We ran r2SCAN on Ti2VMo in F-43m and found that its reflectance (450 nm) is 51 %, its reflectance (550 nm) is 55 %, its reflectance (633 nm) is 58 % and its reflectance (650 nm) is 59 %.

We ran r²SCAN+rVV10 on KYCuS3 in P21/m and found that its reflectance (450 nm) is 14 %, its reflectance (550 nm) is 13 %, its reflectance (633 nm) is 13 % and its reflectance (650 nm) is 13 %.

We ran r²SCAN+rVV10 on Mg2In3Bi4 in C2/m and found that its reflectance (450 nm) is 72 %, its reflectance (550 nm) is 72 %, its reflectance (633 nm) is 71 % and its reflectance (650 nm) is 70 %.

When Y4Pd3Ga16 in P4/mmm is calculated with r2SCAN, the reflectance (450 nm) is 63 %, the reflectance (550 nm) is 63 %, the reflectance (633 nm) is 64 % and the reflectance (650 nm) is 64 %.

We ran r2SCAN on TaMo5 in P4/mmm and found that its reflectance (450 nm) is 59 %, its reflectance (550 nm) is 58 %, its reflectance (633 nm) is 58 % and its reflectance (650 nm) is 59 %.

We ran r²SCAN+rVV10 on AuSn2GeTe4 in P2/m and found that its reflectance (450 nm) is 72 %, its reflectance (550 nm) is 69 %, its reflectance (633 nm) is 68 % and its reflectance (650 nm) is 68 %.

We ran r2SCAN on HfCuGe in Pnma and found that its reflectance (450 nm) is 45 %, its reflectance (550 nm) is 51 %, its reflectance (633 nm) is 48 % and its reflectance (650 nm) is 47 %.

We ran r2SCAN on CaMgIr in P-62m and found that its reflectance (450 nm) is 51 %, its reflectance (550 nm) is 52 %, its reflectance (633 nm) is 58 % and its reflectance (650 nm) is 60 %.

We ran r2SCAN on BiPdF6 in Fm-3m and found that its reflectance (450 nm) is 16 %, its reflectance (550 nm) is 10 %, its reflectance (633 nm) is 5 % and its reflectance (650 nm) is 4 %.

When Ca3YPt8 in R3m is calculated with r2SCAN, the reflectance (450 nm) is 56 %, the reflectance (550 nm) is 57 %, the reflectance (633 nm) is 56 % and the reflectance (650 nm) is 56 %.

When Au2Ge2Bi in I4/mmm is calculated with r2SCAN, the reflectance (450 nm) is 74 %, the reflectance (550 nm) is 76 %, the reflectance (633 nm) is 72 % and the reflectance (650 nm) is 71 %.

When LaAuBi in P6_3/mmc is calculated with r²SCAN+rVV10, the reflectance (450 nm) is 49 %, the reflectance (550 nm) is 52 %, the reflectance (633 nm) is 54 % and the reflectance (650 nm) is 53 %.

When V2Co2Au in P4/mbm is calculated with r2SCAN, the reflectance (450 nm) is 61 %, the reflectance (550 nm) is 59 %, the reflectance (633 nm) is 57 % and the reflectance (650 nm) is 58 %.

We ran r2SCAN on ordered Ba0.25Sr0.25Ca0.5Ag in R-3m and found that its reflectance (450 nm) is 51 %, its reflectance (550 nm) is 45 %, its reflectance (633 nm) is 37 % and its reflectance (650 nm) is 37 %.

When NiRh2In3 in P-3m1 is calculated with r2SCAN, the reflectance (450 nm) is 41 %, the reflectance (550 nm) is 44 %, the reflectance (633 nm) is 49 % and the reflectance (650 nm) is 49 %.

When NbZn2 in P63/mmc is calculated with r2SCAN, the reflectance (450 nm) is 48 %, the reflectance (550 nm) is 53 %, the reflectance (633 nm) is 58 % and the reflectance (650 nm) is 59 %.